Computed values

| crystal | case | method | remark | result |
|---|---|---|---|---|
| low quartz (silicon dioxide) | (S$_\text{O}$–F$_\text{i}$) defect complex, charge -1, atom: S with 2 Si at 2.03 to 2.30 Å, part of the defect | PBEsol ΔSCF on r2SCAN geometries | such values missed their lab check, which had only other elements | core-level S 2p binding-energy shift (relative to S on O's site at charge 0) -2.12 eV |
| 2H-molybdenum(IV) sulfide | (P$_\text{S}$–Vac$_\text{S}$) defect complex, 2H polytype, at the measured lattice, charge -1, atom: S with 3 Mo at 2.36 to 2.37 Å, 3.2 Å from the defect | HSE06 ΔSCF on r2SCAN geometries | such values missed their lab check, which had only other elements | core-level S 2p binding-energy shift (relative to the perfect crystal) -0.52 eV |